Simulation summary

formula	symmetry	case	theory	result
NiMgSrH4	P2_13	-	DFT-r2SCAN	formation energy -0.5 eV/atom
KNi3TlS2	R-3m	-	r2SCAN+rVV10	net magnetic moment 0.0 μB/atom
Pt2ScGe	Cmcm	-	DFT-r2SCAN	net magnetic moment 0.0 μB/atom
Rb2AgFeCl6	Fm-3m	-	r2SCAN+U	volume 26 Å³/atom
Co3Hf2Si	P6_3/mmc	-	the learned potential PET-OMATPES, at its own relaxed structure and not DFT's	volume in a learned potential, at its own relaxed structure 13.28 Å³ per atom; formation energy in a learned potential, at its own relaxed structures -0.543 eV per atom; energy above rivals in a learned potential, at its own relaxed structures 33 meV per atom
KYS2O8	C2	-	DFT-r2SCAN	density 3.14 g/cm³; energy above competing phases 11 meV/atom; cohesive energy 5.03 eV/atom
Ac2K3Te4I	Cm	-	r2SCAN+rVV10	net magnetic moment 0.0 μB/atom
OsLiB	Pnma	no spin	DFT-r2SCAN	volume 11 Å³/atom